Simulation summary

crystal & symmetry & system & method & remark & specific surface energy [J/m2] & observed \\
\hline
Lu3RhO6 & R-3 & (21-34) surface & r2SCAN+rVV10 & - & 1.75 & - \\
CHA-type SiO2(0001) slab & - & - & r2SCAN+rVV10 & may be polar & 1.96 & SiO2 (phase not stated): mean surface energy 0.287 J/m² \\
Ti3W2B4C3 & P-6m2 & (10-15) surface & DFT (r2SCAN) & - & 3.24 & - \\
CaFe2Ge2 & C2/m & (100) surface & DFT (r2SCAN) & - & 1.16 & - \\